At the PBEsol ΔSCF on r²SCAN+rVV10 geometries level, a surface Co atom (bonded to H and 9 Co; level with the adsorbate-free surface's top heavy atom; one of 2 alike) beside reacted PhSH (split into C6H5S (on Co) and H (on Co)) on clean Co(0001) surface (adsorption density 1.19 nm⁻²) (remark: its lab check passed, but had no case like this; other products may be lower; about the mean of a spin-split line) shows a Co 2p3/2 BE shift from the substrate signal of -0.12 eV. At the RPBE ΔSCF on r²SCAN+rVV10 geometries level, a surface Co atom (bonded to H and 7 Si, and to B of the adsorbate; 0.4 Å below the adsorbate-free surface's top heavy atom) beside reacted B2H6 (split into B2H5 (on Co and Si) and H (on Co)) on clean Si-Co-Si trilayer-terminated CoSi2(111) (adsorption density 0.91 nm⁻²) (remark: its lab check passed, but had no case like this; other products may be lower) shows a Co 2p3/2 BE shift from the substrate signal of 0.02 eV.